Computed values

When Ru(CH3C(O)CHC(CH2)O)(acac)(CO)2 adsorbed on Ru(10-11) (acac: acetylacetonate) is calculated with optB88-vdW//rev-vdW-DF2 (remark: the same calculation in rev-vdW-DF2 missed its lab check), the formation energy w.r.t. Ru(s) + CH$_{4}$(g) + H$_{2}$O(g) + H$_{2}$(g) is 9.22 eV.
We ran optB88-vdW//rev-vdW-DF2 on CHCHC adsorbed on the Mo (110) facet (remark: the same calculation in rev-vdW-DF2 missed its lab check) and found that its formation energy (reference species: CH$_{4}$(g), H$_{2}$(g)) is 2.23 eV.
We ran HISS on an interstitial O2 molecule in amorphous InGaZnO4 of low density (5.24 g/cm³) (at a site beside a void where it rests at charge 0 as a triplet O2 molecule, with O bonded to no metal, and O bonded to no metal, Fermi level at the conduction band minimum, against O2 gas) (remark: a learned potential made the glass; not checked against measurements, and a related check on crystals missed; without dispersion; one site in one model) and found that its formation energy of the defect in the 0 charge state is 0.01 eV, its formation energy of the defect in the -1 charge state is -0.66 eV and its formation energy of the defect in the -2 charge state is -1.27 eV.